First-principles data

crystal; space group; system; method; closest lanthanum–silicon distance, charge state +2 [Å]; off-center displacement of La (charge state +2) [Å]; closest lanthanum–carbon distance, charge state +1 [Å]; off-center displacement of La (charge state +1) [Å]; closest lanthanum–carbon distance, charge state 0 [Å]; off-center displacement of La (charge state 0) [Å]
3C-SiC; F-43m; substitutional La impurity at the C site; hybrid DFT (HSE06); 2.53; 0.84; 2.53; 0.82; 2.53; 0.82